First-principles data

With DFT (LDA), we obtain for the (11-20) surface of LiAuC2 (P-6m2) (5.6 Å film) an ionization potential (IP) of 6.0 eV.

Calculations on SrYCuS₃ (010) (P2₁/m) (5.8 Å film) with DFT (r2SCAN) yield an ionization potential (IP) of 4.6 eV.

Calculations on the (100) surface of CdAs2 (P41212) (8.4 Å film) with DFT (r2SCAN) yield an ionization potential (IP) of 4.5 eV.

With DFT (PBEsol), we obtain for the (100) surface of CsRb2MgBr5 (Immm) (10.5 Å film) an ionization potential (IP) of 5.2 eV.

With HSE06@PBE, we obtain for LiC₂HO₂ (010) (P-1) (4.7 Å film) an ionization potential (IP) of 7.2 eV.

With HISS, we obtain for BiSF (11-20) (P6₃mc) (4.0 Å film) an ionization potential (IP) of 6.6 eV.

Calculations on strontium hexafluorogermanate (110) (Fm-3m) (14.9 Å film) with hybrid DFT (HSE06) yield an ionization potential (IP) of 9.5 eV.

Calculations on a 2D form of LaFI₂ (P6₃/mmc) (1 layer) with r2SCAN+D3(BJ) yield an ionization potential (IP) of 6.8 eV.

With DFT (LDA), we obtain for a 2D form of tin(II) bromide (P-3m1) (4 layers) an ionization potential (IP) of 6.5 eV.

Calculations on a 2D form of chromium selenide bromide (P3m1) (3 layers) with r2SCAN+rVV10 (remark: doubtful) yield an ionization potential (IP) of 4.6 eV.

Calculations on the (100) surface of Sr4PbSe5 (I4/m) (9.8 Å film) with r2SCAN+rVV10 yield an ionization potential (IP) of 4.4 eV.

Calculations on Pb₃Se₂Te (11-20) (P-3m1) (8.8 Å film) with DFT (PBEsol) yield an ionization potential (IP) of 4.8 eV.

Calculations on LiZrRhSn (110) (F-43m) (4.5 Å film) with r2SCAN+rVV10 yield an ionization potential (IP) of 3.2 eV.

With HSE06+D3, we obtain for a 2D form of copper(II) tetracyanoborate (C2/m) (2 layers) an ionization potential (IP) of 10.8 eV.

With DFT (PBEsol), we obtain for MgGa₂GeO₆ (010) (C2/c) (10.4 Å film) an ionization potential (IP) of 7.5 eV.

Calculations on the (11-20) surface of HgGa4As4S (R3m) (8.0 Å film) with AM05 yield an ionization potential (IP) of 5.1 eV.

With r2SCAN+D3(BJ), we obtain for a sheet of Sb6SSe3Te5 (Cm) (1 layer) (remark: doubtful) an ionization potential (IP) of 5.2 eV.

With r2SCAN+D3(BJ)-ATM, we obtain for the (11-20) surface of SrRh2O6 (P-31m) (10.4 Å film) an ionization potential (IP) of 5.8 eV.

With HISS, we obtain for Ga₃BN₃P (11-20) (P3m1) (4.8 Å film) an ionization potential (IP) of 6.1 eV.

With DFT (r2SCAN), we obtain for the (111) surface of antifluorite Mg2Ge (Fm-3m) (11.0 Å film) an ionization potential (IP) of 3.4 eV.

With r2SCAN+D3(BJ), we obtain for Sr₂LuNbO₆ (010) (P2₁/c) (8.7 Å film) an ionization potential (IP) of 5.8 eV.

Calculations on ordered Cd₀.₇₅Hg₀.₂₅O (010) (Pmn2₁) (12.7 Å film) with GAM yield an ionization potential (IP) of 5.7 eV.

With DFT (r2SCAN), we obtain for CdHg₂STe₂ (100) (Imm2) (11.2 Å film) an ionization potential (IP) of 5.3 eV.

Calculations on KNaZnSe₂ (001) (C2/c) (10.8 Å film) with HSE12s yield an ionization potential (IP) of 5.2 eV.

With hybrid DFT (HSE06), we obtain for a 2D form of mercuric iodide an ionization potential (IP) of 7.1 eV.

With HSEsol+SOC, we obtain for the (100) surface of MgCd2S3 (Cmc21) (12.2 Å film) an ionization potential (IP) of 7.0 eV.

Calculations on the (010) surface of In2Ga3As3Sb2 (Cm) (8.5 Å film) with r2SCAN+D3(BJ)-ATM yield an ionization potential (IP) of 4.9 eV.

Calculations on a 2D form of LiZnCl₃ (Cmc2₁) (3 layers) with HSE06+D3(BJ) yield an ionization potential (IP) of 8.7 eV.

With HISS, we obtain for substitutional sulfur on the selenium site (next to 2 Hf and 1 Te) in a sheet of HfTeSe₄ (1 in 24) an ionization potential (IP) of 6.2 eV.

Calculations on Rb₄Au₂O (010) (C2/m) (8.7 Å film) with DFT (r2SCAN) yield an ionization potential (IP) of 2.6 eV.

With DFT (LDA), we obtain for a 2D form of ordered In₀.₅Ga₀.₅Se (Pmma) (2 layers) an ionization potential (IP) of 5.8 eV.

With hybrid DFT (HSE06), we obtain for Pb₃SSeTe (100) (C2/m) (13.0 Å film) an ionization potential (IP) of 4.7 eV.